We ran vdW-DF2 on monoclinic ZrO₂ (P2₁/c, No. 14) (+2.25% shear, axes [100] and [010]) (remark: doubtful) and found that its mean electron effective mass is 2.65 m_e. When Li3SbSSe3 (R3m) is calculated with HSE06, the mean electron effective mass is 0.62 m_e. We ran HLE16 on trigonal Cd₃Mg₃Se₅Te (P3m1, No. 156) and found that its mean electron effective mass is 0.24 m_e. When anticotunnite Li₂O (+3% equibiaxial strain in (100), other strain components zero) is calculated with AM05, the mean electron effective mass is 0.73 m_e. When Cd3Pb2Se3TeS (Cm) is calculated with PBEsol (remark: doubtful), the mean electron effective mass is 0.34 m_e. We ran PBEsol on monoclinic Al₂Se₃S₂ (Cm, No. 8) (ε_[010] = -2%, uniaxial) and found that its mean electron effective mass is 0.58 m_e. We ran r2SCAN on monoclinic Si₂C₃ (C2/m, No. 12) and found that its mean electron effective mass is 0.56 m_e. When MgLi2SnS4 (I-42m) is calculated with HSE06, the mean electron effective mass is 0.34 m_e. We ran r2SCAN on willemite-II Si₃N₄ and found that its mean electron effective mass is 0.60 m_e. Experimentally, Si3N4 (amorphous) has an electron mass of 0.5 m_e (film, approximate value). When triclinic SnC₂N₂Se₂ (P1̄, No. 2) (pressure: 2 GPa) is calculated with vdW-DF, the mean electron effective mass is 1.34 m_e. When tetragonal Y₂OS₂ (P4/nmm, No. 129) (constrained to the Bi₂OS₂ lattice) is calculated with rVV10 (remark: doubtful: the gap is so narrow that the bands may be inverted), the mean electron effective mass is 0.42 m_e. When orthorhombic Li₅NCl₂ (Immm, No. 71) is calculated with PBEsol+D3(BJ), the mean electron effective mass is 0.42 m_e. We ran HSE06 on Mg3Cd3S4Se2 (P3m1) and found that its mean electron effective mass is 0.21 m_e. We ran PBEsol on Sr2PdH4 (I4/mmm) and found that its mean electron effective mass is 0.42 m_e. We ran HSE03 on tetragonal Al₂AgLiSe₄ (I4̄2m, No. 121) and found that its mean electron effective mass is 0.22 m_e. We ran r2SCAN on tetragonal C₈H₃₂N₄O₁₆P₄ (I4̄, No. 82) and found that its mean electron effective mass is 1.04 m_e. We ran PBEsol on tetragonal Ti₂LaNaO₆ (P4/mmm, No. 123) (biaxial ε∥ = +2%, (100) plane) (remark: doubtful) and found that its mean electron effective mass is 0.61 m_e. We ran PBEsol on LiNbCoAl (F-43m) and found that its mean electron effective mass is 0.27 m_e. When orthorhombic TiSSe (I2₁2₁2₁, No. 24) (ε_[010] = +2%, uniaxial) is calculated with PBEsol, the mean electron effective mass is 1.37 m_e. When tetragonal SnIn₂F₄ (I4/mmm, No. 139) is calculated with HLE17, the mean electron effective mass is 0.39 m_e. We ran LAK on rhombohedral SnLa₂SrO₆ (R3̄, No. 148) and found that its mean electron effective mass is 0.53 m_e. When B1 AlN (ε_[001] = -0.75%, uniaxial) is calculated with r2SCAN, the mean electron effective mass is 0.40 m_e. We ran LMBJ on monoclinic TaSrH₇ (P2₁/m, No. 11) (pressure: 3 GPa) (remark: doubtful) and found that its mean electron effective mass is 2.15 m_e. When monoclinic Hg₃CdMg₂O₆ (C2/m, No. 12) is calculated with r2SCAN, the mean electron effective mass is 0.44 m_e. When monoclinic I₂Br (C2, No. 5) is calculated with HSE06+D3 (remark: doubtful: it relaxed to a cell whose proportions differ from the given one's by over 8%), the mean electron effective mass is 0.94 m_e. We ran PBEsol on trigonal Zn₃Be₃S₄Te₂ (P3m1, No. 156) and found that its mean electron effective mass is 0.22 m_e. When triclinic C₄H₁₂F₄O₂Se₂Pb₂ (P1̄, No. 2) (pressure: 4.5 GPa) is calculated with rVV10 (remark: doubtful), the mean electron effective mass is 1.01 m_e. We ran PBEsol on tetragonal CuAsN₂ (I4̄2d, No. 122) (constrained to the CuPN₂ lattice) and found that its mean electron effective mass is 0.21 m_e. We ran r2SCAN on monoclinic Cr₂Cu₂Sr₂TeS₅ (Pm, No. 6) (remark: doubtful) and found that its mean electron effective mass is 0.81 m_e. We ran LDA on triclinic C₆H₂B₂Cl₂O₄ (P1̄, No. 2) (remark: doubtful) and found that its mean electron effective mass is 2.49 m_e. We ran SCAN+rVV10 on K2LaYO4 (P2/m) (remark: doubtful) and found that its mean electron effective mass is 0.73 m_e. We ran PBEsol on rhombohedral ScMg₂SbO₆ (R3, No. 146) and found that its mean electron effective mass is 0.47 m_e.